Formula, System, Theory, Remark, "Highest harmonic wavenumber of the defect's atoms, with the host held [cm-1]", Bader charge of that F [e]
F on O's site in amorphous InGaZnO4 (cooled at 270 K/ps), "charge +1, as a fluoride ion, with F bonded to Ga at 1.91 Å, In at 2.24 Å, Zn at 2.34 Å", DFT-r2SCAN, a learned potential made the glass, 442, -0.80